DFT results

NbP2 (C2/m) by DFT (PBEsol) => density 5.49 g/cm³, energy relative to the most stable decomposition products -24 meV per atom, DOS at EF 0.07 per eV per atom [experimental value: density 5.392 g/cm³ (X-ray)]
YRu3B2 (P6/mmm) by DFT (PBEsol) => density 8.91 g/cm³, energy relative to the most stable decomposition products -8 meV per atom, DOS at EF 0.58 per eV per atom
MoRe3C2 (P-6m2) by DFT (r2SCAN) => net spin moment 0.00 Bohr magnetons per atom
monoclinic PtSe4 (P2_1/c) by r2SCAN+rVV10, from the Fermi surface => average plasma frequency 1.61 eV
monoclinic Ag2ZnSnTeS3 (Cm) by derived from perturbation theory for the dielectric response (r2SCAN) => refractive index for light polarised along the slowest principal axis 2.86, mean Born dynamical charge on Sn 3.12 e
monoclinic silver(I) tellurite (P2_1/c) by DFT (r2SCAN) => ε(0) 11.9
tetragonal Ta3Tc(001) surface (P4/nmm) by DFT (r2SCAN) => E_surf 3.27 J/m^2
TaO(AsO4) (C2) by DFT (r2SCAN) => volume 12.4 Å3/atom
CaTiTa3V2Co2Ru4Sb7 (R3m) by DFT (r2SCAN) => largest principal value of the r2SCAN BTE lattice thermal conductivity tensor at room temperature 8.87 W m⁻¹ K⁻¹
tetragonal selenium(IV) oxide(201) surface (P4_2/mbc) by DFT (r2SCAN) => ionization potential (IP) 7.85 eV
monoclinic CsCuPTe2Se (P2_1/c) by DFT (r2SCAN) => enthalpy of formation -0.47 eV per atom
BaCa2P2 (P-3m1) by r2SCAN+rVV10 => κL along a at room temperature (BTE, r2SCAN) 4.54 W m⁻¹ K⁻¹, κL along b at room temperature (r2SCAN, phonon BTE) 4.54 W m⁻¹ K⁻¹, r2SCAN BTE lattice thermal conductivity along c at room temperature 3.55 W m⁻¹ K⁻¹, Λ at κ_cum/κL = 0.5 (r2SCAN phonon BTE, 300 K) 46.1 nm, isotopically pure average lattice thermal conductivity at room temperature (r2SCAN, BTE) 4.24 W m⁻¹ K⁻¹, four-phonon contribution to the total scattering rate of heat-carrying phonons at room temperature (BTE, r2SCAN) 6.7 %